DFT results

alpha-Al2O3 (R-3c, No. 167), calcium-for-aluminum substitution adjacent to a zinc-for-aluminum substitution (CaAl–ZnAl), minimum-energy configuration at every charge state by r2SCAN (remark: not checked against measurements) -> relaxation volume (charge -1, Fermi level at the valence band top) 16.4 Å³, relaxation volume (charge -1, Fermi level at the conduction band bottom) 8.5 Å³
zinc-blende SiC, phosphorus-for-silicon substitution adjacent to the silicon vacancy (PSi–VSi), minimum-energy configuration at every charge state by r2SCAN (remark: the spin is unsure; not checked against measurements) -> relaxation volume (charge 0) -0.2 Å³, slope of the formation energy with tensile biaxial strain in the (001) plane (charge 0, minimum over orientations) -15 meV/%, slope of the formation energy with tensile biaxial strain in the (001) plane (charge 0, maximum over orientations) 13 meV/%, slope of the formation energy with tensile strain under uniaxial stress along [110] (charge 0, minimum over orientations) -17 meV/%, slope of the formation energy with tensile strain under uniaxial stress along [110] (charge 0, maximum over orientations) 8 meV/%